DFT results

| formula | space group | system | theory | remark | result |
|---|---|---|---|---|---|
| Ge2 S1 Se1 | P2_1/m | 2D form, 1 layer | GLLB-SC | - | mean electron effective mass 0.29 m_e |
| hafnium tantalum carbide (HfTa3C4) | Pm-3m | - | DFT-PBE | doubtful | density of states within about 0.4 eV of the Fermi level 0.321 states/eV per atom |